Computed values

ordered Cs0.25Li0.75Cl (I-4m2) by r²SCAN => electronic permittivity by r2SCAN 2.55